[r2SCAN] amorphous In-Ga oxide (In:Ga = 1:1), O atom (bonded to 3 In and 1 Ga; 3.14 Å from the defect) at an O vacancy (charge +2; the missing O was bonded to 2 In and 1 Ga; nearest metals In at 2.2 Å, In at 2.2 Å, Ga at 2.3 Å, Ga at 3.5 Å and Ga at 3.5 Å) (remark: not checked against measurements; a learned potential made the glass; without the cell's charged background, about 0.2 eV higher per unit of positive charge; with the core hole its sign may differ): initial-state contribution to the O 1s binding energy shift from the average over O atoms in the defect-free film = 0.74 eV, O 1s binding energy shift in the initial-state approximation, relative to the same atom without the defect = 0.19 eV
[r2SCAN] amorphous In-Ga-Zn-O (In:Ga:Zn = 4:2:3), O atom (bonded to 1 In and 3 Zn; 3.94 Å from the defect) at interstitial H (charge +1; as a hydroxyl; nearest metals Zn at 2.3 Å, Zn at 2.4 Å, In at 2.7 Å, In at 2.8 Å and Ga at 2.9 Å) (remark: not checked against measurements; a learned potential made the glass; the structure isn't a minimum in HSE06; includes a lasting rearrangement of the glass; without the cell's charged background, about 0.2 eV higher per unit of positive charge; with the core hole its sign may differ): initial-state contribution to the O 1s binding energy shift from the average over O atoms in the defect-free film = 0.25 eV, O 1s binding energy shift in the initial-state approximation, relative to the same atom without the defect = -0.09 eV
[r2SCAN] amorphous InGaZnO4 of low density (4.75 g/cm³), O atom (bonded to 2 In, 1 Ga and 1 Zn; 3.28 Å from the defect) at an O vacancy holding one H (charge -1; as H on metal; the missing O was bonded to 1 In and 3 Zn; nearest metals Zn at 1.7 Å, In at 2.0 Å, Zn at 2.3 Å, Zn at 3.1 Å and Zn at 3.2 Å) (remark: not checked against measurements; a learned potential made the glass; it may ionize in a larger cell; metals trap two of the electrons, and in HSE06 such forms are almost never as stable as charge +1; without the cell's charged background, about 0.2 eV higher per unit of positive charge; with the core hole its sign may differ): initial-state contribution to the O 1s binding energy shift from the average over O atoms in the defect-free film = -0.01 eV, O 1s binding energy shift in the initial-state approximation, relative to the same atom without the defect = -0.35 eV
[r2SCAN] amorphous Ga-Zn oxide (Ga:Zn = 1:1), O atom (bonded to 2 Ga and 1 Zn; 2.99 Å from the defect) at an O vacancy holding one H (charge -1; as H on metal; the missing O was bonded to 1 Ga and 3 Zn; nearest metals Ga at 1.5 Å, Zn at 1.7 Å, Zn at 1.8 Å, Zn at 2.0 Å and Ga at 3.3 Å) (remark: not checked against measurements; a learned potential made the glass; metals trap two of the electrons, and in HSE06 such forms are almost never as stable as charge +1; without the cell's charged background, about 0.2 eV higher per unit of positive charge; with the core hole its sign may differ): initial-state contribution to the O 1s binding energy shift from the average over O atoms in the defect-free film = -0.08 eV, O 1s binding energy shift in the initial-state approximation, relative to the same atom without the defect = 0.02 eV
[r2SCAN] amorphous In-Zn oxide (In:Zn = 1:2), O atom (bonded to 2 In and 2 Zn; 3.10 Å from the defect) at interstitial H (charge -1; as a hydroxyl; nearest metals Zn at 2.4 Å, Zn at 2.5 Å, In at 2.6 Å, In at 2.6 Å and In at 2.8 Å) (remark: not checked against measurements; a learned potential made the glass; it may ionize in a larger cell; metals trap two of the electrons, and in HSE06 such forms are almost never as stable as charge +1; includes a lasting rearrangement of the glass; without the cell's charged background, about 0.2 eV higher per unit of positive charge; with the core hole its sign may differ): initial-state contribution to the O 1s binding energy shift from the average over O atoms in the defect-free film = -0.34 eV, O 1s binding energy shift in the initial-state approximation, relative to the same atom without the defect = -0.06 eV
[r2SCAN] amorphous Ga-Zn mixed oxide with a molar Ga-to-Zn ratio of 1:5, O atom (bonded to 1 Ga and 2 Zn; 2.87 Å from the defect) at an O vacancy holding one H (charge -1; as H on metal; the missing O was bonded to 1 Ga and 3 Zn; nearest metals Zn at 1.4 Å, Zn at 1.9 Å, Zn at 2.0 Å, Ga at 2.3 Å and Zn at 3.3 Å) (remark: not checked against measurements; a learned potential made the glass; it may ionize in a larger cell; metals trap two of the electrons, and in HSE06 such forms are almost never as stable as charge +1; without the cell's charged background, about 0.2 eV higher per unit of positive charge; with the core hole its sign may differ): initial-state contribution to the O 1s binding energy shift from the average over O atoms in the defect-free film = -0.37 eV, O 1s binding energy shift in the initial-state approximation, relative to the same atom without the defect = -0.17 eV
[r2SCAN] amorphous In-Ga-Zn-O (In:Ga:Zn = 1:3:2), O atom (bonded to 1 In, 2 Ga and 1 Zn; 3.95 Å from the defect) at interstitial H (charge -1; as a hydroxyl; nearest metals Zn at 2.4 Å, In at 2.7 Å, In at 2.8 Å, Ga at 2.8 Å and Ga at 3.0 Å) (remark: not checked against measurements; a learned potential made the glass; it may ionize in a larger cell; metals trap two of the electrons, and in HSE06 such forms are almost never as stable as charge +1; without the cell's charged background, about 0.2 eV higher per unit of positive charge; with the core hole its sign may differ): initial-state contribution to the O 1s binding energy shift from the average over O atoms in the defect-free film = 0.03 eV, O 1s binding energy shift in the initial-state approximation, relative to the same atom without the defect = -0.04 eV
[r2SCAN] amorphous In-Ga-Zn oxide (In:Ga:Zn = 4:1:1), O atom (bonded to 4 In; 2.90 Å from the defect) at an O vacancy (charge 0; the missing O was bonded to 3 In and 1 Zn; nearest metals Zn at 1.9 Å, In at 2.0 Å, In at 2.1 Å, In at 2.3 Å and In at 3.7 Å) (remark: not checked against measurements; a learned potential made the glass; it may ionize in a larger cell; with the core hole its sign may differ): initial-state contribution to the O 1s binding energy shift from the average over O atoms in the defect-free film = 0.51 eV, O 1s binding energy shift in the initial-state approximation, relative to the same atom without the defect = 0.14 eV
[r2SCAN] amorphous In-Zn mixed oxide with a molar In-to-Zn ratio of 1:5, O atom (bonded to 1 In and 3 Zn; 3.80 Å from the defect) at an O vacancy holding two H (charge 0; as two H on metals; the missing O was bonded to 3 In; nearest metals In at 2.0 Å, In at 2.3 Å, In at 2.8 Å, Zn at 3.5 Å and Zn at 3.6 Å) (remark: not checked against measurements; a learned potential made the glass; with the core hole its sign may differ): initial-state contribution to the O 1s binding energy shift from the average over O atoms in the defect-free film = 0.04 eV, O 1s binding energy shift in the initial-state approximation, relative to the same atom without the defect = 0.04 eV
[r2SCAN] amorphous Ga2O3, O atom (bonded to 3 Ga; 3.06 Å from the defect) at an O vacancy (charge 0; the missing O was bonded to 3 Ga; nearest metals Ga at 1.4 Å, Ga at 1.6 Å, Ga at 2.1 Å, Ga at 3.0 Å and Ga at 3.4 Å) (remark: not checked against measurements; a learned potential made the glass; with the core hole its sign may differ): initial-state contribution to the O 1s binding energy shift from the average over O atoms in the defect-free film = 0.40 eV, O 1s binding energy shift in the initial-state approximation, relative to the same atom without the defect = -0.35 eV
[r2SCAN] amorphous In-Ga mixed oxide with a molar In-to-Ga ratio of 1:5, O atom (bonded to 3 Ga; 3.21 Å from the defect) at interstitial H (charge -1; as a hydroxyl; nearest metals Ga at 2.6 Å, Ga at 2.6 Å, Ga at 2.7 Å, Ga at 2.8 Å and Ga at 2.8 Å) (remark: not checked against measurements; a learned potential made the glass; metals trap two of the electrons, and in HSE06 such forms are almost never as stable as charge +1; includes a lasting rearrangement of the glass; without the cell's charged background, about 0.2 eV higher per unit of positive charge; with the core hole its sign may differ): initial-state contribution to the O 1s binding energy shift from the average over O atoms in the defect-free film = 0.12 eV, O 1s binding energy shift in the initial-state approximation, relative to the same atom without the defect = 0.34 eV
[r2SCAN] amorphous In-Ga mixed oxide with a molar In-to-Ga ratio of 3:1, O atom (of a hydroxyl; neighbours In at 2.22 Å (which has 6 O), In at 2.26 Å (6 O), In at 2.60 Å (7 O); H at 0.975 Å; 0.97 Å from the defect) at interstitial H (charge +1; as a hydroxyl; nearest metals In at 2.6 Å, In at 2.7 Å, In at 2.8 Å, Ga at 2.9 Å and In at 3.5 Å) (remark: not checked against measurements; a learned potential made the glass; without the cell's charged background, about 0.2 eV higher per unit of positive charge; with the core hole its sign may differ): initial-state contribution to the O 1s binding energy shift from the average over O atoms in the defect-free film = 0.94 eV, O 1s binding energy shift in the initial-state approximation, relative to the same atom without the defect = 1.26 eV
[r2SCAN] amorphous In-Ga mixed oxide with a molar In-to-Ga ratio of 1:2, O atom (bonded to 1 In and 2 Ga; 3.29 Å from the defect) at interstitial H (charge -1; as H on metal; nearest metals Ga at 1.5 Å, In at 3.0 Å, In at 3.0 Å, Ga at 3.1 Å and Ga at 3.2 Å) (remark: not checked against measurements; a learned potential made the glass; usually not the lowest form at this charge; without the cell's charged background, about 0.2 eV higher per unit of positive charge; with the core hole its sign may differ): initial-state contribution to the O 1s binding energy shift from the average over O atoms in the defect-free film = -0.05 eV, O 1s binding energy shift in the initial-state approximation, relative to the same atom without the defect = -0.07 eV
[r2SCAN] amorphous In-Ga-Zn-O (In:Ga:Zn = 3:1:2), O atom (bonded to 2 In and 2 Zn; 3.62 Å from the defect) at an O vacancy holding one H (charge +1; as H on metal; the missing O was bonded to 2 In, 1 Ga and 1 Zn; nearest metals In at 2.0 Å, In at 2.2 Å, Ga at 2.3 Å, Zn at 2.9 Å and Ga at 3.3 Å) (remark: not checked against measurements; a learned potential made the glass; without the cell's charged background, about 0.2 eV higher per unit of positive charge; with the core hole its sign may differ): initial-state contribution to the O 1s binding energy shift from the average over O atoms in the defect-free film = 0.17 eV, O 1s binding energy shift in the initial-state approximation, relative to the same atom without the defect = -0.30 eV
[r2SCAN] amorphous In-Ga-Zn oxide (In:Ga:Zn = 3:1:1), O atom (bonded to 1 In, 1 Ga and 2 Zn; 3.83 Å from the defect) at interstitial H (charge -1; as H on metal; nearest metals In at 1.8 Å, Zn at 1.9 Å, Ga at 2.7 Å, In at 2.9 Å and In at 3.3 Å) (remark: not checked against measurements; a learned potential made the glass; usually not the lowest form at this charge; without the cell's charged background, about 0.2 eV higher per unit of positive charge; with the core hole its sign may differ): initial-state contribution to the O 1s binding energy shift from the average over O atoms in the defect-free film = 0.36 eV, O 1s binding energy shift in the initial-state approximation, relative to the same atom without the defect = -0.11 eV
[r2SCAN] amorphous In-Ga-Zn-O (In:Ga:Zn = 2:1:2), O atom (bonded to 1 In, 1 Ga and 1 Zn; 2.83 Å from the defect) at an O vacancy holding one H (charge -1; as H on metal; the missing O was bonded to 2 In, 1 Ga and 1 Zn; nearest metals Zn at 1.9 Å, In at 2.0 Å, In at 2.5 Å, Ga at 2.6 Å and Zn at 3.2 Å) (remark: not checked against measurements; a learned potential made the glass; metals trap two of the electrons, and in HSE06 such forms are almost never as stable as charge +1; without the cell's charged background, about 0.2 eV higher per unit of positive charge; with the core hole its sign may differ): initial-state contribution to the O 1s binding energy shift from the average over O atoms in the defect-free film = -0.08 eV, O 1s binding energy shift in the initial-state approximation, relative to the same atom without the defect = 0.26 eV
[r2SCAN] amorphous In-Ga-Zn-O (In:Ga:Zn = 1:3:6), O atom (bonded to 1 Ga and 2 Zn; 3.09 Å from the defect) at interstitial H (charge +1; as a hydroxyl; nearest metals Zn at 2.4 Å, Ga at 2.5 Å, Zn at 2.6 Å, Zn at 2.8 Å and Zn at 2.9 Å) (remark: not checked against measurements; a learned potential made the glass; without the cell's charged background, about 0.2 eV higher per unit of positive charge; with the core hole its sign may differ): initial-state contribution to the O 1s binding energy shift from the average over O atoms in the defect-free film = -0.07 eV, O 1s binding energy shift in the initial-state approximation, relative to the same atom without the defect = 0.02 eV
[r2SCAN] amorphous In-Ga-Zn-O (In:Ga:Zn = 5:1:6), O atom (bonded to 2 In, 1 Ga and 1 Zn; 3.32 Å from the defect) at an O vacancy holding two H (charge +2; as one H on metal and a hydroxyl; the missing O was bonded to 3 In; nearest metals In at 2.0 Å, In at 2.3 Å, In at 2.6 Å, In at 2.9 Å and In at 3.3 Å) (remark: not checked against measurements; a learned potential made the glass; without the cell's charged background, about 0.2 eV higher per unit of positive charge; with the core hole its sign may differ): initial-state contribution to the O 1s binding energy shift from the average over O atoms in the defect-free film = 0.12 eV, O 1s binding energy shift in the initial-state approximation, relative to the same atom without the defect = 0.27 eV
[r2SCAN] amorphous In-Ga-Zn oxide (In:Ga:Zn = 10:1:1), O atom (bonded to 3 In and 1 Ga; 2.88 Å from the defect) at an O vacancy holding one H (charge -1; as H on metal; the missing O was bonded to 3 In and 1 Zn; nearest metals In at 1.7 Å, In at 2.0 Å, In at 2.3 Å, In at 3.5 Å and In at 3.9 Å) (remark: not checked against measurements; a learned potential made the glass; it may ionize in a larger cell; metals trap two of the electrons, and in HSE06 such forms are almost never as stable as charge +1; without the cell's charged background, about 0.2 eV higher per unit of positive charge; with the core hole its sign may differ): initial-state contribution to the O 1s binding energy shift from the average over O atoms in the defect-free film = 0.24 eV, O 1s binding energy shift in the initial-state approximation, relative to the same atom without the defect = 0.07 eV
[r2SCAN] amorphous In-Ga-Zn oxide (In:Ga:Zn = 5:1:3), O atom (bonded to 4 In; 3.60 Å from the defect) at interstitial H (charge +1; as a hydroxyl; nearest metals In at 2.5 Å, In at 2.6 Å, In at 2.7 Å, In at 2.7 Å and In at 3.0 Å) (remark: not checked against measurements; a learned potential made the glass; without the cell's charged background, about 0.2 eV higher per unit of positive charge; with the core hole its sign may differ): initial-state contribution to the O 1s binding energy shift from the average over O atoms in the defect-free film = -0.41 eV, O 1s binding energy shift in the initial-state approximation, relative to the same atom without the defect = -0.02 eV
[r2SCAN] amorphous In-Ga-Zn-O (In:Ga:Zn = 1:2:1), O atom (neighbours Ga at 1.83 Å (which has 4 O), Ga at 1.89 Å (4 O), Zn at 1.92 Å (4 O); 2.41 Å from the defect) at an O vacancy (charge 0; the missing O was bonded to 3 Ga; nearest metals Ga at 1.5 Å, Ga at 1.7 Å, Ga at 2.6 Å, Ga at 3.4 Å and Zn at 3.4 Å) (remark: not checked against measurements; a learned potential made the glass; with the core hole its sign may differ): initial-state contribution to the O 1s binding energy shift from the average over O atoms in the defect-free film = 0.24 eV, O 1s binding energy shift in the initial-state approximation, relative to the same atom without the defect = 0.39 eV
[r2SCAN] amorphous In-Ga-Zn-O (In:Ga:Zn = 2:2:1), O atom (bonded to 2 In, 1 Ga and 1 Zn; 3.62 Å from the defect) at interstitial H (charge -1; as a hydroxyl; nearest metals Zn at 2.3 Å, Ga at 2.4 Å, Ga at 2.4 Å, In at 2.8 Å and In at 2.9 Å) (remark: not checked against measurements; a learned potential made the glass; it may ionize in a larger cell; metals trap two of the electrons, and in HSE06 such forms are almost never as stable as charge +1; without the cell's charged background, about 0.2 eV higher per unit of positive charge; with the core hole its sign may differ): initial-state contribution to the O 1s binding energy shift from the average over O atoms in the defect-free film = 0.22 eV, O 1s binding energy shift in the initial-state approximation, relative to the same atom without the defect = 0.07 eV
[r2SCAN] am-In2O3, O atom (bonded to 4 In; 2.92 Å from the defect) at interstitial H (charge -1; as H on metal; nearest metals In at 1.9 Å, In at 2.0 Å, In at 2.9 Å, In at 3.0 Å and In at 3.2 Å) (remark: not checked against measurements; a learned potential made the glass; usually not the lowest form at this charge; without the cell's charged background, about 0.2 eV higher per unit of positive charge; with the core hole its sign may differ): initial-state contribution to the O 1s binding energy shift from the average over O atoms in the defect-free film = -0.47 eV, O 1s binding energy shift in the initial-state approximation, relative to the same atom without the defect = -0.31 eV